crystal  symmetry  case  functional  remark  total reaction energy per atom removed [eV]
hexacoordinate site on the (100) face of ScF3  -  reaction Sc* + 3 F* + HCOOH(g) → Sc vacancy + ScF2(HCOO)(g) + HF(g) at a top Sc atom (originally bonded to 6 F), cell area 1.62 nm²  r2SCAN+rVV10  this method missed its lab check on which materials etch; includes a rearrangement of the surface; the vacancy's form may be peculiar to r2SCAN+rVV10  4.19
(01-12) GaF3 at the fivefold site  -  reaction Ga* + 3 F* + en(g) → Ga vacancy + GaF3(en)(g) (en = ethylenediamine) at a top Ga atom (originally bonded to 5 F), cell area 2.01 nm²  RPBE//r2SCAN+rVV10  not checked against measurements  0.85
6-fold site of α-AlF3(01-12)  -  reaction Al* + 3 F* + 2 Zn(C2H5)2(g) → Al vacancy + AlF(C2H5)2(g) + 2 ZnF(C2H5)(g) at a top Al atom (originally bonded to 6 F), cell area 1.92 nm²  HSE06-D3(BJ)//r2SCAN+rVV10  r2SCAN+rVV10 missed its lab check on which materials etch  6.61
amorphous ZrF4 (a-ZrF4)  -  reaction Zr* + 4 F* + 4 Zn(C2H5)2(g) → Zr vacancy + Zr(C2H5)4(g) + 4 ZnF(C2H5)(g) at a top Zr atom (originally bonded to 6 F), cell area 1.39 nm²  RPBE//r2SCAN+rVV10  r2SCAN+rVV10 missed its lab check on which materials etch; one site of one small amorphous model  6.56
β-PbF2(111)  -  reaction Pb* + 2 F* + 2 NH3(g) → Pb vacancy + PbF2(NH3)2(g) at a top Pb atom (originally bonded to 7 F), 1.35 nm² cell  ωB97M-V//r2SCAN+rVV10  not checked against measurements; the vacancy's form may be peculiar to r2SCAN+rVV10  1.33
bulk solid phase of InF3  R-3c  etch reaction InF3(s) + 3 H2O(g) → In(OH)3(g) + 3 HF(g)  HSE06-D3(BJ)//r2SCAN+rVV10  only r2SCAN+rVV10 has a lab check's verdict  4.13
bare (100) facet of NiO  -  reaction Ni* + 2 HCl(g) + NH3(g) → Ni vacancy holding 2 H + NiCl2(NH3)(g) at a top Ni atom (originally bonded to 5 O), cell area 1.38 nm²  rev-vdW-DF2//r2SCAN+rVV10  not checked against measurements  -0.87
F-covered monoclinic HfO2(-111), 18.3 F atoms/nm²  -  reaction Hf* + 4 F* + HCl(g) → Hf vacancy + HfF3Cl(g) + HF(g) at a top Hf atom (originally bonded to 6 F; already out on the surface, 6.3 Å from its lattice site), on a reconstructed surface, cell area 1.31 nm²  RPBE//r2SCAN+rVV10  r2SCAN+rVV10 missed its lab check on which materials etch; the surface has many rebuilt forms, and lower ones may exist; the surface is metastable, as it has a lower form  1.11